Calculated properties

An unsupported 2.99-nm-thick nanosheet with (0001) faces, made of Ru (ruthenium) (P63/mmc) (14 atomic layers, with 7.9 O atoms/nm² adsorbed in an ordered layer on the top face) was studied in DFT-r2SCAN (remark: not checked against measurements), where its adsorption energy per O atom (against ½ O2, negative if bound, without zero-point energy) equals -2.84 eV.
Within r2SCAN + Boltzmann transport, Si-terminated fluorite CoSi2(111) with an ordered adlayer of one O atom per primitive surface cell (cut with its top layer 0.77 Å above the next (Co) layer, primitive surface cell) (remark: this method missed its lab check on pure metals; the layer's order was imposed; the layer has no moiré or disorder to scatter from) is found to have a diffuseness 1 - p of electron scattering (share of drift momentum lost, 0 if specular) of 0.308 and an added resistivity times thickness per surface of a thick film of 5.82 μΩ cm nm.
Within DFT-HSE06, the point defect Rh_i in beta-silicon nitride (P63/m) (net spin 2 μB at charge +1 and 1 μB at charge 0) (remark: such barriers missed their lab check, and real ones can be far lower) is found to have a Marcus capture barrier (electron capture at charge +1) of 0.99 eV, a classical capture barrier from the configuration-coordinate curves (hole capture at charge 0) of 1.83 eV and a Marcus capture barrier (hole capture at charge 0) of 1.61 eV.
the reaction Mo(EtCp)2* + O* → Mo(cyclo[C(CH2CH2)CHCHCHCH])(EtCp)* + OH* on Mo(110) was studied in harmonic transition-state theory on optB88-vdW//rev-vdW-DF2 (remark: the same calculation in rev-vdW-DF2 missed its lab check on barriers), where its log10 of the forward rate constant in s⁻¹ (200 °C, per site at unit coverages) equals -3.8, its log10 of the forward rate constant in s⁻¹ (300 °C, per site at unit coverages) equals -1.0, its log10 of the forward rate constant in s⁻¹ (400 °C, per site at unit coverages) equals 1.0 and its log10 of the backward rate constant in s⁻¹ (300 °C, per site at unit coverages) equals 6.8.